{"compound": "La2RuAu3Al4", "space_group": "P-4m2", "method": "r²SCAN", "L* value": 78, "CIELAB red-green coordinate a*": -1, "CIELAB b*": 1, "colour coordinate C* (CIELAB)": 1}
{"compound": "La2Al3Ge", "space_group": "Pmm2", "method": "r²SCAN", "L* value": 74, "CIELAB red-green coordinate a*": 4, "CIELAB b*": 1, "colour coordinate C* (CIELAB)": 4}
{"compound": "GdPt2In", "space_group": "P63/mmc", "method": "r²SCAN", "L* value": 74, "CIELAB red-green coordinate a*": 3, "CIELAB b*": 4, "colour coordinate C* (CIELAB)": 5}
{"compound": "CaYGa6", "space_group": "Pmm2", "method": "r²SCAN", "L* value": 85, "CIELAB red-green coordinate a*": 1, "CIELAB b*": 1, "colour coordinate C* (CIELAB)": 2}